| formula | symmetry | theory | enthalpy of formation [eV atom⁻¹] |
|---|---|---|---|
| orthorhombic MoAlGe | Fdd2, orthorhombic | r²SCAN | -0.26 |